Calculations on the dissociation of adsorbed HCOOH into adsorbed CHOH and O on Mo(321) with rev-vdW-DF2 yield a d(O–C) at the transition state for the bond being cleaved of 1.80 angstrom, an absolute value of the transition-state imaginary frequency, frozen slab of 484 cm-1, a transition-state net Bader charge of the adsorbate of -1.23 e and a ZPE correction to the forward barrier of -0.07 eV.
Calculations on the reaction cyclo[CH(O)CHCHCHCHCH]* → C6H6* + O* on Ru(10-15) with rev-vdW-DF2 yield a d(O–C) at the transition state for the bond being cleaved of 1.91 angstrom, an absolute value of the transition-state imaginary frequency, frozen slab of 377 cm-1, a transition-state net Bader charge of the adsorbate of -0.91 e and a ZPE correction to the forward barrier of -0.02 eV.